Simulation summary

Mo1 Na2 Nb2 S6 in R32 | DFT-r2SCAN | per-atom electron population of the occupied Nb(4d) states 4.1 | per-atom electron population of the occupied Mo(4d) states 5.2 | molybdenum 4d band centre (filled states only, valence band top at zero) -3.10 eV | per-atom electron population of the occupied S(3p) states 4.6 | sulfur 3p band centre (filled states only, valence band top at zero) -3.93 eV
C1 Ca2 F2 N2 in P3̄m1 | DFT-r2SCAN | r²SCAN bandgap excluding SOC 4.54 eV
Ca2 Co1 O4 in P2₁/c | r2SCAN+U | electron effective mass along the b axis 25 mₑ | me* at 26° from the (100) plane normal 47 mₑ
F1 O4 Pa2 in R3̄m | DFT-r2SCAN | R at λ = 450 nm 14 % | R at λ = 550 nm 12 % | R at λ = 633 nm 10 % | R at λ = 650 nm 10 %
FeV3(PO4)6 in R3 | r2SCAN+U shifted to the HSE06 gap | refractive index perpendicular to the c axis at 589 nm 2.49 | refractive index nc at 589 nm 2.43
Ca2Pt4SnSb3 in P-4m2 | DFT-r2SCAN | ε2 at 3 eV excluding the intraband (Drude) term 8.7 | ε2 at 5 eV excluding the intraband (Drude) term 7.1
H8 K5 Mn1 in Cmmm | DFT-HSE06 | calculated bandgap 2.54 eV
gallium monosulfide in Pnnm | r2SCAN shifted to the HSE06 gap | direct optical absorption onset E_onset at 1 μm⁻¹ 2.93 eV | calculated excess of the optical onset over the energy gap 0.28 eV | direct optical absorption onset E_onset at 10 μm⁻¹ 3.40 eV | direct optical absorption coefficient α at λ = 589 nm 0.00 per μm | ideal solar cell efficiency for a 0.5 μm thick absorber with direct absorption only 4.8 %
Ge1 Hg4 S6 in Cc | r2SCAN+rVV10 | shortest Ge–S distance 2.19 Å | shortest Hg–S distance 2.51 Å
Y4Pd3Al16 in P4/mmm | DFT-r2SCAN | bulk modulus K 97 GPa
Ru1 Se1 Th2 in R3̄m | r2SCAN+rVV10 | free-carrier plasma frequency 2.69 eV | root-mean-square Fermi velocity 5.35 ×10⁵ m/s | figure of merit ρ0λ 38.2 ×10⁻¹⁶ Ω m² | lowest plasma frequency ωp 1.24 eV | maximum plasma frequency 3.17 eV | ρλ along the most favorable axis 27.9 ×10⁻¹⁶ Ω m²
Y6AsSe5 in C2/m | DFT-r2SCAN | wavelength of the reflectance dip 450 nm | reflectance at the dip 8 %
In4 Ir1 Pt1 Sc2 in Amm2 | DFT-r2SCAN | ε2 at 3 eV excluding the intraband (Drude) term 16 | ε2 at 5 eV excluding the intraband (Drude) term 9.2
In1 La1 in P4/mmm | DFT-r2SCAN | La 5d partial density of states at the Fermi level per eV per La atom 0.80 | La 4f partial density of states at the Fermi level per eV per La atom 0.070 | In 5s partial density of states at the Fermi level per eV per In atom 0.036 | In 5p partial density of states at the Fermi level per eV per In atom 0.27
beta-sodium tetrahydridoborate in P4₂/nmc | r2SCAN shifted to the HSE06 gap | long-wavelength index of refraction 1.57 | optical permittivity ε_opt 2.45 | index of refraction at 589 nm 1.58 | optical birefringence (λ → ∞) 0.010 | double refraction for 589 nm light 0.011 | reciprocal dispersive power 48 [measured: NaBH4 (cubic, Fm-3m): refractive index = 1.542 (at 589 nm)]
D019 YAl3 in P63/mmc | DFT-r2SCAN | ρ × λ (worst axis) 26.6 ×10⁻¹⁶ Ω m²
Sc3 Sn1 in Pm3̄m | DFT-r2SCAN | magnitude of the spin contribution to the scandium magnetic moment in the presence of SOC 0.65 μB | total spin magnetic moment with spin-orbit coupling 2.65 μB per formula unit
Ba3Al5 in P63/mmc | DFT-r2SCAN | CIE L* 77 | a* 2 | b* (CIELAB color) -2 | metric chroma C*ab 2
As2 Ba1 S4 in Cc | r2SCAN + SOC | spin-splitting energy ΔE (VB) 0.00 meV | valence-band spin-splitting constant 0.07 eV Å | SOC-induced conduction-band spin splitting 3 meV | k-linear conduction-band spin-splitting coefficient 0.11 eV Å
Cu1 Rh1 Y1 in P6̄m2 | DFT-r2SCAN | CIE L* 79 | a* 2 | b* (CIELAB color) -2 | metric chroma C*ab 2
Sc2HfRh3 in P4/mmm | DFT-r2SCAN | average volume per atom 16.9 A^3/atom
Fe2Pd9Sn in P4/mmm, 119Sn Mössbauer spectrum | DFT-r2SCAN | Sn isomer shift δ (vs. CaSnO₃ or SnO₂) 1.64 mm/s | quadrupole splitting (QS) at the Sn site -0.01 mm/s | EFG Vzz (Sn) 0.089 ×10²¹ V/m² | asymmetry parameter η of the Sn EFG tensor 0.00
Ga3 Mn1 Rh2 in P4/mmm | DFT-r2SCAN | per-atom electron population of the occupied Ga(4p) states 2.2 | centre of gravity of the occupied Ga 4p states with respect to the Fermi energy -4.43 eV
ordered MgGa₀.₅Al₁.₅ in R3̄m | DFT-r2SCAN | ρ × λ (worst axis) 9.38 ×10⁻¹⁶ Ω m²